r2SCAN run on SrMg₆Ag₂ (#123) finished: zz component of the Sr electric-field-gradient tensor in its principal axis system = 2.28 ×10²¹ V/m², Sr-site field-gradient asymmetry parameter = 0.00, size of the Sr NMR quadrupolar coupling C_Q = 16.8 MHz, highest-frequency Sr NQR line = 2.80 MHz, zz component of the Ag electric-field-gradient tensor in its principal axis system = -4.45 ×10²¹ V/m², Ag-site field-gradient asymmetry parameter = 0.00